Simulation summary

crystal & space group & case & theory & remark & m$_{e}$* [m_e] & experiment \\
\hline
3C-gallium monophosphide & - & uniaxially strained by +2% along [110] & PW91 & - & 0.33 & GaP (F-43m): electron mass = 0.25 m_e (n-type, cyclotron mass, B along [100], pulsed-field cyclotron resonance) \\
Ba$_{3}$Sn$_{2}$As$_{4}$ & P2$_{1}$/c & uniaxially strained by +2.4% along [001] & DFT-PBEsol & - & 0.55 & - \\
Hf$_{2}$Zr$_{2}$SnS$_{10}$ & P$\bar{3}$m1 & - & r2SCAN+rVV10 & - & 0.64 & - \\
Ge4SSe3 & Pm & +2.4% biaxial strain in the (001) plane & DFT (LDA) & - & 0.26 & - \\
ZrSi$_{7}$C$_{8}$ & P3m1 & - & GFN1-xTB (tight binding) & - & 4.38 & - \\
ordered Ba$_{2}$ZnAs$_{0.5}$P$_{0.5}$Bi & Cm & +1.5% isotropic strain within the (001) plane & DFT-PBE & - & 0.56 & - \\
CrO3 & Ama2 & -2.4% biaxial strain in the (001) plane & DFT-PBE & doubtful: the k-points may have missed a band edge, or a crossing of bands & 6.01 & - \\
half-Heusler ZrCoBi & - & +4.5% (110) biaxial strain, out-of-plane dimension fixed & DFT (LDA) & doubtful & 1.81 & - \\